Simulation summary

When WTaS$_{2}$Se$_{2}$ (space group Cm) is calculated with rVV10, the bulk modulus is 54 GPa.
When Cu$_{5}$Pt$_{7}$ (space group Pmm2) is calculated with EAM (force field), the bulk modulus is 202 GPa.
When Zn$_{2}$Ca$_{3}$Si$_{4}$ (space group C2/m) is calculated with DFT (PBEsol), the bulk modulus is 64 GPa.
When Ca3Ni7Si2 (space group R-3m) is calculated with DFT (r2SCAN), the bulk modulus is 108 GPa.
When Rb$_{3}$CsBr$_{4}$F$_{4}$ (space group Amm2) is calculated with DFT (r2SCAN), the bulk modulus is 22 GPa.
When AuPdTi$_{3}$Zr (space group I4/mmm) is calculated with DFT (r2SCAN), the bulk modulus is 137 GPa.
We ran MACE-MPA-0 (machine-learned potential) on FeCoPd4Ni5 (space group Cm) and found that its bulk modulus is 186 GPa.
When AgZnCuY$_{3}$ (space group I4/mmm) is calculated with DFT (PBEsol), the bulk modulus is 74 GPa.
When Al$_{2}$PAs (space group P$\bar{6}$m2) is calculated with DFT (r2SCAN), the bulk modulus is 103 GPa.
When SnPb$_{4}$Se$_{5}$ (space group C2/m) is calculated with PET-MAD-S 1.6 (machine-learned potential), the bulk modulus is 48 GPa.
When Tl$_{2}$MgSiSe$_{4}$ (space group I$\bar{4}$2m) is calculated with AM05, the bulk modulus is 27 GPa.
When GaCd$_{7}$Mg (space group Fmm2) is calculated with DFT (PBEsol), the bulk modulus is 57 GPa.
When In$_{2}$AuAgMg$_{2}$Te$_{6}$ (space group P1) is calculated with MACE-MPA-0+D3(BJ) (machine-learned potential), the bulk modulus is 43 GPa.
When ScHfRhZn (space group P4mm) is calculated with PET-OMat-S (machine-learned potential), the bulk modulus is 107 GPa.
When Mo3Se2S2Te2 (space group Cm) is calculated with rVV10, the bulk modulus is 48 GPa.
We ran PET-OMAD-S (machine-learned potential) on AlAgPdHf (space group F$\bar{4}$3m) and found that its bulk modulus is 141 GPa.
We ran PET-MAD-S 1.6 (machine-learned potential) on SnAuPd$_{6}$ (space group P$\bar{6}$m2) and found that its bulk modulus is 157 GPa.
When Ga$_{4}$In$_{2}$P$_{3}$Sb$_{3}$ (space group P3m1) is calculated with MACE-MPA-0+D3(BJ) (machine-learned potential), the bulk modulus is 58 GPa.
When PdZrHfMg (space group P4mm) is calculated with DFT (PBEsol), the bulk modulus is 94 GPa.
When Sn$_{4}$CdTe$_{5}$ (space group I4/m) is calculated with PET-OMAD-S (machine-learned potential), the bulk modulus is 43 GPa.
We ran PET-OMat-S (machine-learned potential) on AuTi$_{4}$N$_{3}$ (space group P6$_{3}$/mmc) and found that its bulk modulus is 205 GPa.
We ran PET-OMat-S (machine-learned potential) on NiCuMn$_{2}$Ca$_{2}$As$_{4}$ (space group I2$_{1}$2$_{1}$2$_{1}$) and found that its bulk modulus is 66 GPa.
We ran MACE-MPA-0 (machine-learned potential) on InCuLa (space group P$\bar{6}$2m) and found that its bulk modulus is 55 GPa.
When ZrTiCu (space group P4/nmm) is calculated with MACE-MPA-0 (machine-learned potential), the bulk modulus is 102 GPa.